- TiTa2C (Cmmm, No. 65): SCAN (remark: doubtful: it includes the strain energy of another functional's geometry) formation enthalpy -0.41 eV/atom